{"formula": "clean m-HfO2(-111)", "case": "etch step *HfBr + HBr(g) → *HfBr-Br + H (on 1 O) (HBr splitting its H-Br bond; once the site has reacted with 1 HBr), 1.31 nm² cell", "xc": "RPBE//r2SCAN+rVV10", "remark": "not checked against measurements; the saddle may be that of another motion", "Ea (relative to an intermediate) [eV]": 0.37, "energy of the TS referenced to the separated reactants [eV]": 0.12}